A thin (110)-oriented layer of Cd1 Se1 (thickness ≈ 9 Å) was studied in r2SCAN, where its ionization energy equals 6.04 eV.
Within PET-OMat-S (machine-learned potential), a neutral Ru vacancy defect in B2 RuGa (Pm-3m) (Ru-rich limit, 32-atom supercell) is found to have a defect formation energy of 0.42 eV.
As2 Ga3 In3 P1 Sb3 (Pm) was studied in HSE06 (remark: doubtful: it includes the strain energy of another functional's geometry), where its energy of mixing from InGaAsSb and InGaPSb in the Pm structure equals 8.282 meV/atom.
a (11-20)-oriented Al1 Ga1 N2 surface (P3m1) (thickness t = 4.8 Å) was studied in PBE, where its surface energy equals 2.00 J/m2.
Within PBE, WC-type MoP (+2% biaxial strain in the (0001) plane) is found to have a density of states within about 0.4 eV of the Fermi level of 0.453 states/eV per atom.
Within PBEsol, Ge-site Al (site 1 of 5) in Ge5 N16 Si7 (P1) (substitution level 1/5) is found to have a substitution energy of -0.77 eV.
Within PBEsol, a (11-20)-oriented Cd2 Se2 Sn1 Te1 surface (P-3m1) (thickness t = 4.2 Å) is found to have an electron affinity of 4.04 eV.
A thin (110)-oriented layer of Cd1 O1 (around 9 angstroms thick, outermost cadmium swapped out for copper) was studied in WC, where its density of states within about 0.2 eV of the Fermi level equals 0.537 states/eV per atom and its largest spin moment on one atom equals 0.000 μB.